Simulation summary

r2SCAN+rVV10//rev-vdW-DF2 predicts that the dissociation of adsorbed HCHO into adsorbed HCO and H on CH3-precovered Ru(0001) (5.9 CH3 per nm²) (1.02 nm² surface supercell) (remark: the same calculation in rev-vdW-DF2 missed its lab check on clean surfaces' barriers; any barrier to entering the layer is left out) has an energy of the transition state relative to the gas-phase reactant of -1.15 eV. optB88-vdW//rev-vdW-DF2 predicts that the reaction CH3CH2I* → CH3CHI* + H* on Mo(110) precovered with 2.7 CH2CHCH2 per nm² (1.12 nm² cell) (remark: the same calculation in rev-vdW-DF2 missed its lab check on clean surfaces' barriers; the barrier may be too high, as the path starts above the reactants' lowest state; any barrier to entering the layer is left out; a reactant or product has no intact minimum; further bonds break past the saddle) has an energy of the transition state relative to the gas-phase reactant of -0.22 eV.